Simulation summary

Formula	Space group	Method	Remark	Enthalpy of mixing ΔH$_{mix}$ from the Amm2 end members Pb$_{3}$TeO$_{4}$Br$_{2}$ and Sn$_{3}$TeO$_{4}$Br$_{2}$ [meV/atom]
Sn$_{2}$PbTeO$_{4}$Br$_{2}$	Amm2	HSE06	doubtful: the cell and its end members may not have kept one structure	9.059